* GeSi2 in Fmmm, As substituting for Ge (next to 2 Ge and 2 Si), 1 in 12: HSE energy of substitution 0.5 eV